Calculated properties

When the (010) face of Si₂Te (Cmcm) is calculated with r²SCAN+D4, the E_vac − EF is 4.10 eV. We ran r²SCAN on the (10-12) surface of Ni2NbGa (P63/mmc) and found that its E_vac − EF is 4.28 eV. When the (12-32) face of Zr₂RhAl₃ (R-3m) is calculated with r²SCAN, the E_vac − EF is 3.94 eV. When the (310) surface of YNi4Cu8 (I4/mmm) (no spin) is calculated with r²SCAN, the E_vac − EF is 4.41 eV.